[r²SCAN] hafnium nitride (HfN) (No. 225), hydrogen trapped by the nitrogen vacancy, hydrogen with 6 Hf in its first coordination shell: d_min(H-Hf) = 2.23 Å, H–vacancy distance (vacancy on the nearest ideal N site) = 0.00 Å